Computed values

With GGA-PBEsol, we obtain for monoclinic Hf$_{0.75}$Zr$_{0.25}$O$_2$, space group P21/c, doped with gallium (6.25% of cation sites) and containing 1.56% compensating oxygen vacancies (cell and ions relaxed to zero stress, single Hf$_{23}$Zr$_7$Ga$_2$O$_{63}$ SQS cell) (remark: not checked against measurements) an average ion-clamped dielectric constant ε$_∞$ of 4.97. With LDA, we obtain for polar orthorhombic HfO$_2$ (space group Pca2_1) with 6.25% of the cations replaced by Nb and 3.12% of the anions replaced by N (cell and ions relaxed to zero stress, single Hf$_{30}$Nb$_2$O$_{62}$N$_2$ SQS cell) (remark: not checked against measurements) an average ion-clamped dielectric constant ε$_∞$ of 5.40. Calculations on monoclinic ZrO$_2$, space group P21/c, doped with beryllium (6.25% of cation sites) and containing 3.12% compensating oxygen vacancies (cell and ions relaxed to zero stress, single Zr$_{30}$Be$_2$O$_{62}$ SQS cell) with r²SCAN (remark: not checked against measurements) yield an average ion-clamped dielectric constant ε$_∞$ of 4.66. Calculations on monoclinic (P21/c) ZrO2 with Mg on 3.12% of the cation sites and Nb on 6.25% of the cation sites (stress-free, one quasi-random Zr29Nb2MgO64 cell) with r2SCAN+rVV10 (remark: not checked against measurements) yield an average ion-clamped dielectric constant ε$_∞$ of 4.95. With r²SCAN, we obtain for orthorhombic Pca2_1 ZrO$_2$ with Y and Sc on 3.12% and 3.12% of the cation sites and compensating V_O on 1.56% of the O sites (cell and ions relaxed to zero stress, single Zr$_{30}$YScO$_{63}$ SQS cell) (remark: not checked against measurements) an average ion-clamped dielectric constant ε$_∞$ of 4.96. With LDA, we obtain for Ta/N co-substituted tetragonal HfO$_2$ of space group P42/nmc, with Ta on 12.5% of cation sites and N on 6.25% of anion sites (cell and ions relaxed to zero stress, single Hf$_{28}$Ta$_4$O$_{60}$N$_4$ SQS cell) (remark: not checked against measurements; the tetragonal cell is distorted, and is tetragonal only on average) an average ion-clamped dielectric constant ε$_∞$ of 5.51. With LDA, we obtain for tetragonal ZrO$_2$ in P42/nmc with non-compensating O vacancies at 6.25% of the O sites (relaxed lattice, Zr$_{32}$O$_{60}$ simulation cell) (remark: not checked against measurements; the gap is narrow, which makes responses unsure) an average ion-clamped dielectric constant ε$_∞$ of 7.34. Calculations on orthorhombic Pca2_1 HfO$_2$ with Y and Gd on 3.12% and 3.12% of the cation sites and compensating V_O on 1.56% of the O sites (cell and ions relaxed to zero stress, single Hf$_{30}$YGdO$_{63}$ SQS cell) with GGA-PBEsol (remark: not checked against measurements) yield an average ion-clamped dielectric constant ε$_∞$ of 5.08. Calculations on polar orthorhombic (Pca21) ZrO2 with Sc on 6.25% of the cation sites and F on 3.12% of the anion sites (stress-free, one quasi-random Zr30Sc2O62F2 cell) with GGA-PBEsol (remark: not checked against measurements) yield an average ion-clamped dielectric constant ε$_∞$ of 5.41. Calculations on Te-alloyed polar Pca2₁ HfO$_2$ with Te on 12.5% of cation sites (cell and ions relaxed to zero stress, single Hf$_{28}$Te$_4$O$_{64}$ SQS cell) with LDA (remark: not checked against measurements) yield an average ion-clamped dielectric constant ε$_∞$ of 5.50. With r2SCAN+rVV10, we obtain for Si-alloyed polar Pca2₁ HfO$_2$ with Si on 9.38% of cation sites (cell and ions relaxed to zero stress, single Hf$_{29}$Si$_3$O$_{64}$ SQS cell) (remark: not checked against measurements; the polar phase is strongly distorted; the cell is held, and may deform if free) an average ion-clamped dielectric constant ε$_∞$ of 4.59. Calculations on charge-compensated Sr-doped tetragonal Hf$_{0.5}$Zr$_{0.5}$O$_2$ (P42/nmc) with Sr on 3.12% of cation sites and vacancies on 1.56% of O sites (on a (111) polar-phase template at -3% epitaxial strain, in its own energetically favored orientation, one Zr$_{16}$Hf$_{15}$SrO$_{63}$ quasirandom configuration) with r²SCAN (remark: not checked against measurements; the tetragonal cell is distorted, and is tetragonal only on average) yield an average ion-clamped dielectric constant ε$_∞$ of 4.71. Calculations on monoclinic Hf$_{0.5}$Zr$_{0.5}$O$_2$, space group P21/c, doped with barium (3.12% of cation sites) and containing 1.56% compensating oxygen vacancies (on a (111) polar-phase template at 0% epitaxial strain, in its own energetically favored orientation, one Zr$_{16}$Hf$_{15}$BaO$_{63}$ quasirandom configuration) with r2SCAN+rVV10 (remark: not checked against measurements; the monoclinic phase is strongly distorted) yield an average ion-clamped dielectric constant ε$_∞$ of 4.69. Calculations on HfO$_2$ (polar orthorhombic Pca2₁) doped with Lu on 6.25% of the cation sublattice and charge-balanced by vacancies on 1.56% of O sites (cell and ions relaxed to zero stress, single Hf$_{30}$Lu$_2$O$_{63}$ SQS cell) with r2SCAN+rVV10 (remark: not checked against measurements) yield an average ion-clamped dielectric constant ε$_∞$ of 4.67. With r²SCAN, we obtain for polar o-ZrO$_2$ (Pca2_1) with a cation sublattice that is 12.5% V and 3.12% vacant, the vacancies compensating the V (cell and ions relaxed to zero stress, single Zr$_{27}$V$_4$O$_{64}$ SQS cell) (remark: not checked against measurements) an average ion-clamped dielectric constant ε$_∞$ of 5.21. With LDA, we obtain for Ga-V co-doped m-Hf$_{0.5}$Zr$_{0.5}$O$_2$ (P21/c), 9.38 cat% Ga and 9.38 cat% V (cell and ions relaxed to zero stress, single Hf$_{13}$Zr$_{13}$Ga$_3$V$_3$O$_{64}$ SQS cell) (remark: not checked against measurements) an average ion-clamped dielectric constant ε$_∞$ of 5.46. With r²SCAN, we obtain for Si-Ti co-doped m-ZrO$_2$ (P21/c), 6.25 cat% Si and 6.25 cat% Ti (cell and ions relaxed to zero stress, single Zr$_{28}$Si$_2$Ti$_2$O$_{64}$ SQS cell) (remark: not checked against measurements; the monoclinic phase is strongly distorted) an average ion-clamped dielectric constant ε$_∞$ of 4.84. With r²SCAN, we obtain for polar orthorhombic (Pca21) HfO2 with Al on 3.12% of the cation sites and Ta on 3.12% of the cation sites (stress-free, one quasi-random Hf30AlTaO64 cell) (remark: not checked against measurements) an average ion-clamped dielectric constant ε$_∞$ of 4.70. With r²SCAN, we obtain for tetragonal (P42/nmc) HfO2 with Y on 3.12% of the cation sites, Sc on 3.12% of the cation sites and compensating vacancies on 1.56% of the O sites (stress-free, one quasi-random Hf30YScO63 cell) (remark: not checked against measurements; the tetragonal cell is distorted, and is tetragonal only on average) an average ion-clamped dielectric constant ε$_∞$ of 4.65. Calculations on polar orthorhombic Hf$_{0.5}$Zr$_{0.5}$O$_2$ (space group Pca2_1) with 6.25% of the cations replaced by Y and 3.12% of the anions replaced by F (cell and ions relaxed to zero stress, single Hf$_{15}$Zr$_{15}$Y$_2$O$_{62}$F$_2$ SQS cell) with HSE06 (remark: not checked against measurements) yield an average ion-clamped dielectric constant ε$_∞$ of 4.45. With r²SCAN, we obtain for ZrO$_2$ (polar orthorhombic Pca2₁) doped with Zn on 3.12% of the cation sublattice and charge-balanced by vacancies on 1.56% of O sites (cell and ions relaxed to zero stress, single Zr$_{31}$ZnO$_{63}$ SQS cell) (remark: not checked against measurements) an average ion-clamped dielectric constant ε$_∞$ of 4.98. With GGA-PBEsol, we obtain for monoclinic ZrO$_2$, space group P21/c, doped with chromium (12.5% of cation sites) and containing 3.12% compensating oxygen vacancies (cell and ions relaxed to zero stress, single Zr$_{28}$Cr$_4$O$_{62}$ SQS cell) (remark: not checked against measurements) an average ion-clamped dielectric constant ε$_∞$ of 5.55. Calculations on polar orthorhombic (Pca21) HfO2 with La on 6.25% of the cation sites, Ce on 3.12% of the cation sites and compensating vacancies on 1.56% of the O sites (stress-free, one quasi-random Hf29La2CeO63 cell) with HSE06 (remark: not checked against measurements) yield an average ion-clamped dielectric constant ε$_∞$ of 4.43. With LDA, we obtain for tetragonal (P42/nmc) HfO2 with Al on 3.12% of the cation sites and F on 1.56% of the anion sites (stress-free, one quasi-random Hf31AlO63F cell) (remark: not checked against measurements) an average ion-clamped dielectric constant ε$_∞$ of 5.13.